DFT results

| Crystal | Space group | Case | Method | Remark | Result |
|---|---|---|---|---|---|
| monoclinic Zr<sub>2</sub>Ti<sub>2</sub>N<sub>3</sub>(001) | C2/m | 5.1 Å thin film | PBEsol+DMFT | - | maximum long-time d-shell magnetic moment in the paramagnetic phase 0.186 μB; maximum instantaneous local moment of a d shell 1.479 μB; m*/m<sub>band</sub> 1.151 |
| hexagonal Mg<sub>4</sub>IrNiIn<sub>2</sub> | P-6m2 | Mn<sub>Mg</sub> defect (next to 3 In, 3 Ir, 4 Mg and 1 Ni), site fraction 1/16 | PBEsol+DMFT | - | maximum long-time d-shell magnetic moment in the paramagnetic phase 3.575 μB; maximum instantaneous local moment of a d shell 3.700 μB |
| monoclinic Ca<sub>2</sub>Pd<sub>3</sub>Sb<sub>2</sub> | C2/m | - | PBEsol+DMFT | - | maximum long-time d-shell magnetic moment in the paramagnetic phase 0.014 μB; maximum instantaneous local moment of a d shell 0.610 μB |
| tetragonal Nb<sub>2</sub>CrIr<sub>9</sub> | P4/mmm | V<sub>Ir</sub><sup>×</sup> defect (site 3 of 4), supercell size: 48 atoms | PBEsol+DMFT | - | maximum long-time d-shell magnetic moment in the paramagnetic phase 1.404 μB; maximum instantaneous local moment of a d shell 2.463 μB |
| NbCoSi | F-43m | Fe substituting for Co, 1 in 16 | PBEsol+DMFT | - | maximum long-time d-shell magnetic moment in the paramagnetic phase 0.497 μB; maximum instantaneous local moment of a d shell 1.700 μB |
| tetragonal CaRu<sub>4</sub>Ge<sub>6</sub> | I-42m | - | PBEsol+DMFT | - | maximum long-time d-shell magnetic moment in the paramagnetic phase 0.073 μB; maximum instantaneous local moment of a d shell 1.447 μB; m*/m<sub>band</sub> 1.106 |
| Ba5Cr5O14 | P-3m1 | W substituting for Cr (site 3 of 3), 1 in 5 | PBEsol+DMFT | not the ground state | maximum long-time d-shell magnetic moment in the paramagnetic phase 2.882 μB; maximum instantaneous local moment of a d shell 3.034 μB |
| trigonal V<sub>2</sub>CS<sub>2</sub> | P-3m1 | 2D sheet, 1-layer-thick film | PBEsol+DMFT | - | maximum long-time d-shell magnetic moment in the paramagnetic phase 0.099 μB; maximum instantaneous local moment of a d shell 1.747 μB; m*/m<sub>band</sub> 1.170 |
| trigonal Ta<sub>3</sub>Nb<sub>2</sub>CrC<sub>6</sub> | P3m1 | Mn<sub>Cr</sub> defect, site fraction 1/4 | PBEsol+DMFT | - | maximum long-time d-shell magnetic moment in the paramagnetic phase 1.682 μB; maximum instantaneous local moment of a d shell 2.405 μB |
| CaCo2Si2 | I4/mmm | (100) surface, 9.6 Å film | PBEsol+DMFT | - | maximum long-time d-shell magnetic moment in the paramagnetic phase 0.319 μB; maximum instantaneous local moment of a d shell 1.364 μB; m*/m<sub>band</sub> 1.358 |
| V<sub>3</sub>Ga<sub>2</sub> | - | (100)-oriented film, thickness ≈ 10 Å, Al substituted for the outermost Ga | PBEsol+DMFT | - | maximum long-time d-shell magnetic moment in the paramagnetic phase 0.770 μB; maximum instantaneous local moment of a d shell 2.174 μB; m*/m<sub>band</sub> 1.491 |
| BaNiGa3 | I4mm | - | PBEsol+DMFT | - | maximum long-time d-shell magnetic moment in the paramagnetic phase 0.077 μB; maximum instantaneous local moment of a d shell 0.979 μB; m*/m<sub>band</sub> 1.132 |
| IrCo2Al | - | (110) film, about 7 Å thick, with Ga for the outermost Al | PBEsol+DMFT | - | maximum long-time d-shell magnetic moment in the paramagnetic phase 0.523 μB; maximum instantaneous local moment of a d shell 1.524 μB; m*/m<sub>band</sub> 1.547 |
| orthorhombic Fe<sub>2</sub>Zn<sub>2</sub>OTe<sub>3</sub> | P222<sub>1</sub> | V<sub>Fe</sub><sup>×</sup> defect, supercell size: 32 atoms | PBEsol+DMFT | - | maximum long-time d-shell magnetic moment in the paramagnetic phase 2.660 μB; maximum instantaneous local moment of a d shell 2.814 μB |
| Ni3V2O8 | Cmce | Ir substituting for V, 1 in 4 | PBEsol+DMFT | - | maximum long-time d-shell magnetic moment in the paramagnetic phase 1.845 μB; maximum instantaneous local moment of a d shell 1.894 μB |
| monoclinic ZrIr<sub>2</sub>Co | C2/m | - | PBEsol+DMFT | - | maximum long-time d-shell magnetic moment in the paramagnetic phase 0.414 μB; maximum instantaneous local moment of a d shell 1.522 μB; m*/m<sub>band</sub> 1.365 |